When Al2SiW9 in P4_2/mmc, No. 131 (element: Al) is calculated with r2SCAN, initial state alone, the average Al 2p3/2 binding energy in the initial-state approximation is 71.44 eV and the initial-state ΔEB of Al 2p3/2 (max − min over sites) is 0.00 eV.